Simulation summary

We ran harmonic transition-state theory on r²SCAN+rVV10//rev-vdW-DF2 on the reaction Ti(CH3NCH2)(N(CH3)2)3* → Ti(N(CH3)2)3* + CH3NCH2* on Al-terminated Al3Ti(110) (remark: the same calculation in rev-vdW-DF2 missed its lab check on barriers; the barrier may be too low, as DFT didn't follow the whole path) and found that its log10 of the forward rate constant in s⁻¹ (200 °C) is 5.7, its log10 of the forward rate constant in s⁻¹ (300 °C) is 6.9, its log10 of the forward rate constant in s⁻¹ (400 °C) is 7.7 and its log10 of the backward rate constant in s⁻¹ (300 °C, per site at unit coverages) is 1.1.
When the TiBr4* + AlH3* ⟶ AlH3Br* + TiBr3* step at the Al-terminated γ-TiAl (110) slab is calculated with harmonic transition-state theory on rev-vdW-DF2 (remark: this method missed its lab check on barriers; a lower path, on which other bonds change too, may exist), the log10 of the forward rate constant in s⁻¹ (200 °C, per site at unit coverages) is 1.9, the log10 of the forward rate constant in s⁻¹ (300 °C, per site at unit coverages) is 3.9 and the log10 of the forward rate constant in s⁻¹ (400 °C, per site at unit coverages) is 5.3.
When SiHF(ads) → SiH(ads) + F(ads) on Si-terminated TaSi2(10-12) is calculated with harmonic transition-state theory on RPBE//rev-vdW-DF2 (remark: the surface itself rearranges), the log10 of the forward rate constant in s⁻¹ (200 °C) is 5.7, the log10 of the forward rate constant in s⁻¹ (300 °C) is 6.9, the log10 of the forward rate constant in s⁻¹ (400 °C) is 7.8 and the log10 of the backward rate constant in s⁻¹ (300 °C, per site at unit coverages) is 5.8.
We ran harmonic transition-state theory on optB88-vdW//rev-vdW-DF2 on the reaction Ru(cod)(CO)* → Ru(CO)* + cod* on Ru(0001) (cod: 1,5-cyclooctadiene) (remark: the same calculation in rev-vdW-DF2 missed its lab check on barriers; the barrier may be too low, as DFT didn't follow the whole path; DFT didn't follow the whole path) and found that its log10 of the forward rate constant in s⁻¹ (200 °C) is -0.2, its log10 of the forward rate constant in s⁻¹ (300 °C) is 2.1, its log10 of the forward rate constant in s⁻¹ (400 °C) is 3.7 and its log10 of the backward rate constant in s⁻¹ (300 °C, per site at unit coverages) is 5.3.